Computed values

CuPdPtV [F-43m, cubic] | RPA@PBEsol (remark: doubtful: it includes the strain energy of another functional's geometry) | ΔEf: -0.26 eV atom⁻¹
Ba2SnBi2 [Cmc21] | DFT-PBEsol | ΔEf: -0.74 eV atom⁻¹
HfPb2S4 [Pbam, orthorhombic] | PET-OMAD-S (machine-learned potential) | ΔEf: -0.99 eV atom⁻¹
PbSnIn2Au8Sb4 [Cmmm, orthorhombic] | DFT (LDA) | ΔEf: 0.03 eV atom⁻¹